First-principles data

1. Mg2Sc2Ag3 in R-3m, No. 166, (0001)-oriented surface, film thickness 14.2 Å: HSE12s calculated bandgap energy 0.00 eV
2. ZrSnTe4 in Imma, No. 74, (110)-oriented surface, film thickness 8.4 Å: HSEsol calculated bandgap energy 0.25 eV
3. ZrO2 in C2/m, No. 12, (010)-oriented surface, film thickness 7.4 Å: r2SCAN+D3(BJ)-ATM calculated bandgap energy 4.06 eV [lab value: bulk ZrO2 (phase not stated): band gap = 5.8 eV]
4. ZrRuIrAl in F-43m, No. 216, (110)-oriented surface, film thickness 4.4 Å: HSEsol calculated bandgap energy 0.00 eV
5. Y3N2 in R-3m, No. 166, (11-20)-oriented surface, film thickness 3.5 Å: r²SCAN calculated bandgap energy 0.00 eV
6. Na3LiC2O6 in P-6m2, No. 187: DD-r2SCANH calculated bandgap energy 7.84 eV
7. Cd5S3SeTe in Imm2, No. 44: HSE calculated bandgap energy 1.35 eV
8. FePtNi in C2, No. 5, (100)-oriented surface, film thickness 8.5 Å: vdW-DF-cx calculated bandgap energy 0.00 eV
9. ScPo in P63/mmc, No. 194, (11-20)-oriented surface, film thickness 4.0 Å: r2SCAN+D3(BJ) calculated bandgap energy 0.00 eV
10. Y5Sn3 in I4/mcm, No. 140, (101)-oriented surface, film thickness 10.8 Å: optPBE-vdW calculated bandgap energy 0.00 eV
11. ZrMnPt2 in I4/mmm: HSE calculated bandgap energy 0.00 eV
12. tetragonal BaMoO4: B3LYP calculated bandgap energy 6.02 eV [lab value: optical gap = 4.5 eV (scheelite, powder, ball-milled 5 h at 500 rpm, crystallite size 24 nm, UV-Vis absorption)]